According to vdW-DF, the neutral point defect Se_Zr in ZrSeTe (P3m1, trigonal) (27-atom supercell) has a near-Fermi-level density of states (DOS, window half-width ≈ 0.4 eV) of 0.203 states/eV per atom.
According to SevenNet-l3i5 (machine-learned potential), MgZn2CdO4 (Pm, monoclinic) has an enthalpy of formation of -1.59 eV atom⁻¹.
At the DFT (LDA) level, a sheet of Nb3S3Te2Se (remark: doubtful: the average over energy may be far from the value at the Fermi level itself, and can even change the other way) shows a near-Fermi-level density of states (DOS, window half-width ≈ 0.4 eV) of 0.743 states/eV per atom.
At the hybrid DFT (HSE06) level, the neutral point defect O_i in Ga5ScN6 (R3, rhombohedral) (24-atom supercell) shows a calculated largest spacing between adjacent energy levels near the Fermi level of 3.332 eV and a calculated occupied-unoccupied gap of 3.332 eV.